Formula; Space group; Theory; Resistivity at 300 K of a square wire 8 nm wide in r2SCAN [μΩ cm]
intermetallic Lu₂ReIr₃; #194; r2SCAN meta-GGA; 22.8
cubic perovskite NbBaO₃; -; r2SCAN meta-GGA; 20.6
intermetallic RuIr₂; #71; r2SCAN meta-GGA; 10.6
titanium tantalum silicide Ti₂TaSi₆; #21; r2SCAN meta-GGA; 26.1
NiPdSi2; P21/m; r2SCAN meta-GGA; 23.1
CdTi4N3; P63/mmc; r2SCAN meta-GGA; 54.5
fluorite-type CoSi₂; #225; r2SCAN meta-GGA; 19.1
C40 NbSi₂; -; r2SCAN meta-GGA; 34.0
intermetallic LiHf₂Al₅; #55; r2SCAN meta-GGA; 24.5